crystal	space group	case	theory	largest shift of a host atom [Å]
YScSi₂O₇	C2	neutral Siᵢ, calculated in a cell of 33 atoms	r²SCAN	1.268